Calculated properties

a collision-limit estimate on ωB97M(2)//PBE0-D3(BJ) with Lindemann falloff gives the gas-phase reaction Rh(cod)Cp → Rh(cyclo[CH2CH2CHCHCH2CHCHCH])Cp + H (cod: 1,5-cyclooctadiene) (remark: not checked against measurements) a log10 of an upper bound on the rate constant in s⁻¹ (300 °C, in 100 Pa of N2) of -17.1.
r2SCAN-D4//ωB97X-D3(BJ) gives dissociative electron capture by gaseous Ir(CO)(PF3) to form the Ir(PF3)⁻ anion and neutral CO (remark: not checked against measurements; includes a large, rough spin-orbit shift; a ground state's spin is unsure) a thermochemical threshold energy at 0 K of 1.02 eV.
HSE06//r2SCAN+rVV10 predicts that the reaction 1/2 Cl2(g) → Cl(surface) on initially clean Si(100)-p(2×2) with buckled dimers after adsorption of 5.1 Cl atoms per nm² (surface unit cell of 1.18 nm²) (remark: r2SCAN+rVV10 missed its lab check on metals) has a mean reaction energy (from zero up to this coverage) of -2.67 eV and a mean reaction energy (from 3.4 per nm² up to this coverage) of -2.68 eV.
LC-ωPBE-D3(BJ)/SMD//B3LYP-D4 predicts that Si–O hydrolysis (cluster: Si(OH)3-OSiH3, model for: SiO2, reagent and solvent: water) (no further explicit waters, etchant at 1 mol/L, associative path) (remark: this method missed its lab check) has a Gibbs energy of the reactant complex relative to the separated reactants (25 °C) of 9.9 kJ/mol, a Gibbs energy of the first transition state relative to the separated reactants (Si-O forms, 25 °C) of 104.8 kJ/mol, a Gibbs energy of the intermediate relative to the separated reactants (adduct, 25 °C) of 100.0 kJ/mol, a Gibbs energy of the second transition state relative to the separated reactants (Si-O breaks and H transfer, 25 °C) of 142.9 kJ/mol and a Gibbs energy of the product complex relative to the separated reactants (25 °C) of 31.1 kJ/mol.
LAK ΔSCF on r2SCAN geometries gives a Zn atom (neighbours O at 1.80, 1.89 and 2.10 Å; nearest metal Ga at 2.63 Å; 2.49 Å from the defect) at an O vacancy (charge +2; the missing O was bonded to 2 Ga and 2 Zn; nearest metals Zn at 1.8 Å, Zn at 2.5 Å, Ga at 2.5 Å, Ga at 2.6 Å and Zn at 3.5 Å) in a-InGaZnO4 (low density, 5.24 g/cc) (remark: not checked against measurements; a learned potential made the glass; includes a lasting rearrangement of the glass; without the cell's charged background, about 0.2 eV higher per unit of positive charge) a core-level Zn 2p binding-energy shift (relative to its element's mean in the defect-free film) of 0.92 eV.
HSE06 ΔSCF on r2SCAN+rVV10 geometries gives an O atom (in C3H9OSi; bonded to C and Si; accepting an H bond from O) of the adsorbed product of the step O-SiMe3* + H2O2 → O-SiMe2(OMe)* + H2O (earlier: SiMe3(NMe2) binds at O-H and loses NMe2 as HNMe2) on low-cristobalite SiO2 (101) facet terminated by single silanols at 4.9/nm² (areal coverage of 0.61 per square nanometer) (remark: its lab check passed, but had no case like this; the product may have lower forms) a core-level O 1s binding energy (from the vacuum level of the adsorbate-free surface, calibrated to one measured line) of 538.17 eV and a core-level O 1s binding-energy shift (relative to the substrate's own line) of 0.22 eV.
HSE06 gives P21/c ZrO2 with 6.25% of the cations replaced by Al and 6.25% by V (stress-free, Zr28Al2V2O64 SQS supercell, one configuration) a mean static permittivity (at fixed strain) of 21.2, a lowest principal static permittivity (at fixed strain) of 16.4, a middle principal static permittivity (at fixed strain) of 22.9 and a highest principal static permittivity (at fixed strain) of 24.4.
r2SCAN+rVV10 predicts that HfO2 (polar orthorhombic Pca2₁) doped with Al on 6.25% of the cation sublattice and charge-balanced by vacancies on 1.56% of O sites (ε = +2% (biaxial), (111) film, Hf30Al2O63 SQS supercell, uniform P reversal along the tetragonal-mediated path) (remark: the tetragonal structure is distorted) has a volume per cation site (at the transition state) of 33.53 Å³ and a calculated band gap (at the transition state) of 4.4 eV.
transition-state theory on r2SCAN+rVV10 (no better than guessing on published processes) predicts that the initial uptake of MoO2Br2 after the inhibitor (dimethylamino)trimethylsilane (100 Pa; a full layer wherever it stays) on bare Mo(110) versus amorphous SiO2 with 4.1 OH per nm² (precursor at 10 Pa) (remark: this method missed its lab check on sticking probabilities; first steps on ideal surfaces, not a film's selectivity; one patch of a glass that a learned potential made; the slab has a lower form; this approach missed its lab check on selectivity; uptake on Mo(110) may be too high) has a log10 of the uptake rate on Mo(110) over that on SiO2 (250 °C) of 13.3.
r2SCAN+rVV10 gives Nd-substituted m-phase ZrO2 (P21/c) with a Nd cation fraction of 12.5% and a compensating O-vacancy fraction of 3.12% (stress-free, Zr28Nd4O62 SQS supercell, one configuration) a mean Born effective charge of Nd of 4.14 e, a mean Born effective charge of Zr of 5.24 e and a mean Born effective charge of O of -2.64 e.
optB88-vdW//rev-vdW-DF2 gives adsorbed HCOOH on Cu(111) (remark: the same calculation in rev-vdW-DF2 missed its lab check on binding energies) a harmonic free energy of adsorption at 10 Pa (200 °C) of 0.69 eV, a harmonic free energy of adsorption at 10 Pa (300 °C) of 0.92 eV and a harmonic free energy of adsorption at 10 Pa (400 °C) of 1.15 eV.
rev-vdW-DF2 gives an extra F atom on the S side of free-standing Janus monolayer MoSSe in the 2H phase a most stable charge with Fermi level in mid gap of 0.00 e.